gaseous Ta(O)H2, name: dihydridooxotantalum / ωB97M-V without VV10//ωB97X-D3(BJ) (remark: not checked against measurements) / mean electronic polarisability at zero frequency 7.79 Å3
gaseous SeMeCl, name: chloro(methyl)selenium / ωB97M-V without VV10//ωB97X-D3(BJ) (remark: not checked against measurements) / mean electronic polarisability at zero frequency 8.47 Å3
gaseous Fe(CO)4(NCMe), name: (acetonitrile)tetracarbonyliron / ωB97M-V without VV10//ωB97X-D3(BJ) (remark: not checked against measurements) / mean electronic polarisability at zero frequency 18.5 Å3
gaseous MoO(acac)2, name: bis(acetylacetonato)oxomolybdenum / ωB97M-V without VV10//ωB97X-D3(BJ) (remark: not checked against measurements) / mean electronic polarisability at zero frequency 27.0 Å3